| Compound | Symmetry | System | Theory | Remark | Result |
|---|---|---|---|---|---|
| diamond cubic silicon | Fd-3m, cubic | scandium at an interstitial site (Sc_i), charge 0, spin 3/2, about Td symmetry, nucleus: Sc with 10 Si at 2.50 to 2.79 Å, part of the defect and with the most spin | r2SCAN on HSE06 geometries | the ground state is unsure; sensitive to the k-mesh | net spin on the atom (in its Voronoi cell) 0.624 electrons |
| alpha-quartz silica | P3221, trigonal | complex formed by a carbon dopant on a silicon site and a phosphorus dopant on a silicon site (C_Si–P_Si), charge +1, C1 symmetry, local vibrational mode: the 3rd highest of 4, mainly a stretch of O-P | DFT-r2SCAN | its lab check passed, but had no case like this | isotope shift of the harmonic wavenumber (¹⁸O in place of ¹⁶O at an O 1.46 Å from the defect's P) -31.8 cm-1 |
| IGZO | P2/m, monoclinic | fluorine at an interstitial site (F_i), with its cations ordered, net spin 3 μB at charge +2 and 2 μB at charge +1, in a metastable form at charge +1 | DFT-r2SCAN | the same atoms are lower as another defect; one charge would lose its carrier to a band; depends on the cell's size; such values missed their lab check | relaxation energy (charge +2, from the geometry of charge +1) 0.28 eV; Huang Rhys factor (charge +2, from the geometry of charge +1) 5.0; effective phonon energy (charge +2, along the +2/+1 configuration coordinate) 17 meV; relaxation energy (charge +1, from the geometry of charge +2) 0.29 eV; Huang Rhys factor (charge +1, from the geometry of charge +2) 5.2; effective phonon energy (charge +1, along the +2/+1 configuration coordinate) 19 meV |
| gaseous SnH2(tBu) | - | name: (tert-butyl)dihydridotin | CCSD(T)//ωB97X-D3(BJ) | not checked against measurements | vertical ionization energy 7.57 eV; adiabatic ionization energy 6.88 eV; vertical electron affinity 1.29 eV; adiabatic electron affinity 1.89 eV; anion vertical detachment energy 2.27 eV |
| Al3Lu | Pm-3m, cubic | 0.2 at.% excess Al | r2SCAN + dilute-defect thermodynamics | this method missed its lab check on diffusion in compounds | effective activation energy at 300 °C of diffusion by the Al vacancy, formation plus migration 2.67 eV; effective activation energy at 300 °C of diffusion by the Lu antisite-vacancy pair, formation plus migration 6.69 eV; effective activation energy at 300 °C of diffusion by the Al interstitial, formation plus migration 1.71 eV |
| adsorbed Ru(CO)5 on Ru(0001) with preadsorbed H at 7.5 atoms/nm² | - | 1.59 nm² cell | RPBE//rev-vdW-DF2 | the same calculation in rev-vdW-DF2 missed its lab check on clean surfaces; a ligand is bound by another atom than usual; it may split as it lands | adsorption energy (negative if bound) -1.60 eV |
| nickel monoaluminide | Pm-3m, cubic | Co substituting for Al at the (110) antiphase boundary, with a shift of 1/2[1-11], after sliding sideways from the ideal structure | RPBE on r2SCAN geometries | not checked against measurements | segregation energy (on the site nearest the fault plane, negative if bound) -0.208 eV |
| amorphous phase of In-Ga-Zn-O with 1:3:2 cation stoichiometry | - | O atom (neighbours Ga at 1.86 Å (which has 4 O), Zn at 1.97 Å (4 O), In at 2.14 Å (5 O); 2.59 Å from the defect) at an O vacancy holding two H (charge 0; as two H on metals; the missing O was bonded to 1 In, 1 Ga and 2 Zn; nearest metals Zn at 1.7 Å, Ga at 1.9 Å, Zn at 2.3 Å, In at 2.4 Å and Zn at 3.5 Å) | LAK on r2SCAN geometries | such values missed their lab check; a learned potential made the glass | quadrupole coupling C_Q of ¹⁷O 5.15 MHz; field-gradient asymmetry η 0.75 |
| splitting of SiF2N(CH3)2* into N(CH3)2* and SiF2* on the CoSi2(111) surface with silicon as the outermost layer | - | - | RPBE//rev-vdW-DF2 | not checked against measurements | reaction energy (each species adsorbed separately) 0.58 eV |
| amorphous HfO2 with 6.7 OH per nm² | - | reaction O-H* + Hf(NMe2)4 → O-Hf(NMe2)3* + HNMe2 (Hf(NMe2)4 = tetrakis(dimethylamido)hafnium) at a full inhibitor layer of aniline (bound by aniline + OH* → C6H6N* + H2O; 4.2 per nm²), 1.19 nm² cell, gas at 10 Pa | transition-state theory on HSE06-D3(BJ)//r2SCAN+rVV10 | not checked against measurements; a surface atom is drawn up, over an unknown barrier; an unconfirmed saddle; one patch of a glass that a learned potential made; with estimated vibrations | log10 of the net rate per site in s⁻¹, ignoring competing reactions (150 °C) -28.4; log10 of the net rate per site in s⁻¹, ignoring competing reactions (250 °C) -24.0; log10 of the net rate per site in s⁻¹, ignoring competing reactions (350 °C) -21.0 |
| the gas-phase reaction TaF4Cl → TaF4 + Cl | - | - | PBE0-D3(BJ) | - | Ta-Cl distance to the leaving ligand in the reactant 2.261 Å; total Wiberg-Mayer bond order to the leaving ligand 1.07; relaxed force constant of the bond that breaks 278 N/m; Bader charge on the leaving ligand in the reactant -0.52 e; electronic dissociation energy to unrelaxed fragments 479 kJ/mol |
| Ti_W in the outermost atomic layer of W(100) | - | - | rev-vdW-DF2 | this method missed its lab check on pure metals | substitution energy (Ti taken from solid Ti, W returned to solid W) -1.37 eV; segregation energy (from the like site 4.6 Å deep, negative if this site is favored) -0.90 eV |
| Si0.5Ge0.5(100)-(2×1), with one Cl on each dimer atom, after replacing 3.3 Cl per nm² by F | - | reaction Cl(surface) + 1/2 F2(g) → F(surface) + 1/2 Cl2(g), 1.23 nm² cell | rev-vdW-DF2//r2SCAN+rVV10 | r2SCAN+rVV10 missed its lab check on metals; one random arrangement of the alloy | mean reaction energy (from zero up to this coverage) -1.98 eV |
| amorphous In-Ga-Zn oxide (In:Ga:Zn = 5:1:6) | - | O atom (bonded to 1 In and 3 Zn; 3.09 Å from the defect) at an O vacancy holding one H (charge -1; as H on metal; the missing O was bonded to 1 In, 1 Ga and 2 Zn; nearest metals Zn at 2.0 Å, In at 2.1 Å, Zn at 2.3 Å, Ga at 2.4 Å and Zn at 2.9 Å) | DFT-r2SCAN | such values missed their lab check; a learned potential made the glass; it may ionize in a larger cell; metals trap two of the electrons, and in HSE06 such forms are almost never as stable as charge +1 | quadrupole coupling C_Q of ¹⁷O 3.00 MHz; field-gradient asymmetry η 0.38 |
| NH2/NH-terminated β-Si3N4(0001) with 6.0 NH2 nm⁻² and 6.0 NH nm⁻² | - | N atom (in C3H12HfN3; bonded to 2 H and Hf; one of 2 alike) of the adsorbed product of the step N-Hf(NH2)(NEtMe)2* + NH3 → N-Hf(NH2)2(NEtMe)* + HNEtMe (earlier: Hf(NEtMe)4 binds at N-H and loses NEtMe as HNEtMe, then NH3 replaces the grafted group's NEtMe with NH2, releasing HNEtMe), coverage 0.67 per nm² | r2SCAN on r2SCAN+rVV10 geometries | the product may have lower forms | Bader charge of N (ground state) -1.40 e; Bader charge of N (with the core hole, counting its charge) -1.27 e; adsorbate's gain of Bader electrons with the core hole (which overstates the charge transfer) 0.16; range of the initial-state N 1s shifts over the like atoms (highest less lowest) 0.08 eV |
| InGaZnO4 (space group R3m) doped with 3.1×10²¹ cm⁻³ Nb on 25% of the Zn sites | - | crystal with Ga and Zn in separate layers, periodic array of neutral dopants, at the undoped r2SCAN lattice, no spin-orbit coupling | DFT-r2SCAN | not checked against measurements | magnetic moment per dopant 2.01 μB; magnetic moment on Nb 1.49 μB; magnetic moment on Nb's neighbors 0.07 μB |